Computed values

r2SCAN gives the monoclinic Ag7Cu2 (100) surface (C2/m) (4.3 Å thick layer) a WF of 4.4 eV.
vdW-DF3-opt2 predicts that a (010) film of Sc3In2Se6 (about 12 Å thick (on the ordered crystal's own axes)) has a WF of 5.2 eV.
MS0 gives the tetragonal FeCoPt (100) surface (I4mm) (4.0 Å thick layer) a WF of 4.6 eV.
HISS predicts that the monoclinic V9Mo2 (110) surface (C2/m) (11.9 Å thick layer) has a WF of 4.2 eV.
HSE06 gives the tetragonal ScNbGe (001) surface (P4/nmm) (22.1 Å thick layer) a WF of 2.6 eV.
BEEF-vdW gives the (100) surface of BaIr2Sn2 (I4/mmm) (8.9 Å film) a WF of 3.9 eV.
r2SCAN predicts that the (100) surface of V5Mo (Cmmm) (8.5 Å film) has a WF of 4.8 eV.
r2SCAN gives the cubic ZrAuZn2 (110) surface (F-43m) (4.5 Å thick layer) a WF of 4.3 eV.
PBEsol predicts that the hexagonal FeAl6Ge2 (10-10) surface (P-62m) (5.8 Å thick layer) has a WF of 4.2 eV.
HSEsol predicts that the triclinic LaAu3As2 (010) surface (P-1) (14.1 Å thick layer) (remark: doubtful) has a WF of 4.5 eV.
HSE12s predicts that a film, in (110) orientation, of ZrTaRu (~11 Å thick, outermost Ru replaced by Rh) has a WF of 4.1 eV.
HSE06 predicts that the (100) surface of La2Cr2CSi2 (I4/mmm) (6.0 Å film) (remark: doubtful) has a WF of 3.1 eV.